Calculated properties

Calculations on B substituting for Si at the metastable form of the coincidence interface of C54 TiSi2(001) with N-terminated wurtzite AlN(000-1) (substituting for Si 1.7 Å from the interface plane, one solute atom per 0.79 nm², matched at 4:9 surface cells, rotated by 0.1°, AlN strained by 2.5% and 1.9%, with a the shortest axis and c the longest) with r2SCAN meta-GGA (remark: not checked against measurements; an idealized interface, with no sites tried inside the AlN; the clean interface may be only metastable; the solute relaxes over 1 Å off that site) yield a segregation energy E_seg (zero: solute substituting in bulk TiSi₂, negative: bound) of -1.01 eV.
With DD-PBE0 on HSE06 geometries, we obtain for interstitial H next to interstitial H in HfZrO4 [Pc] (polar orthorhombic phase, Hf and Zr in alternate (001) planes, charge -1, spin 1/2, about C1 symmetry, nucleus: Zr with 1 H at 2.10 Å and 7 O at 2.10 to 2.37 Å, with the most spin) (remark: hardly checked against measurements for such a metal; this charge is never the stable one; much of the isotropic part may be the PAW potential's error; the isotropic part is numerically unsure by about 3 MHz; the orbital term is left out, and may be large; the isotropic part lacks core polarization) a ⁹¹Zr Fermi contact term A_iso of 32.5 MHz.
With harmonic transition-state theory on RPBE//rev-vdW-DF2, we obtain for the decomposition of adsorbed HN(CH₃)₂ to adsorbed N(CH₃)₂ and adsorbed H on silicon-terminated tetragonal MoSi₂(112) with 14.5 extra silicon atoms preadsorbed per square nanometer (simulation cell of 1.24 nm² in the surface plane) (remark: the surface itself rearranges; the layer rearranges into a higher form than its reference, and a lower one may exist; the layer is metastable) a lg(k_fwd/s⁻¹) at 200 °C of 7.3, a lg(k_fwd/s⁻¹) at 300 °C of 8.3 and a lg(k_fwd/s⁻¹) at 400 °C of 9.0.
With scalar-relativistic r²SCAN, we obtain for an isolated pair of neutral Sn and Bi atoms (lowest electronic state found, spin-unrestricted) a number of spin-up minus spin-down electrons with the atoms 0.4 Å apart of 3, a number of spin-up minus spin-down electrons with the atoms 0.45 Å apart of 3, a number of spin-up minus spin-down electrons with the atoms 0.5 Å apart of 1, a number of spin-up minus spin-down electrons with the atoms 0.6 Å apart of 3, a number of spin-up minus spin-down electrons with the atoms 0.7 Å apart of 3 and a number of spin-up minus spin-down electrons with the atoms 0.8 Å apart of 3.